Computed values

When Hf3Si2 on Si(111), with segregated Er is calculated with r2SCAN with HSE06 band edges (remark: this method failed its lab check; 4f levels left out), the electron barrier is 0.40 eV and the hole barrier is 0.72 eV. We ran r2SCAN meta-GGA on largely disordered PtY on a-ZrO2 (remark: a learned potential made the glass) and found that its work function of the parted electrode is 2.987 eV and its unrelaxed work of separation is 3.907 J/m². When largely disordered Cd on a-ZrO2, interfacial oxygen 2 nm⁻² is calculated with r2SCAN meta-GGA (remark: a learned potential made the glass; this method failed its lab check), the effective work function is 4.428 eV. When TiAl(101) in contact with polar orthorhombic hafnia-structured ZrO2(210) is calculated with r2SCAN+rVV10, the spacing is 1.90 Å.